First-principles data

Task: estimate the r²SCAN result for Cr3V7B16 [Pmm2, #25].
Answer: theoretical density 5.48 g/cc, energy relative to competing phases 2 meV atom⁻¹, E_coh 6.16 eV atom⁻¹ and DOS(E_F) 0.39 per eV per atom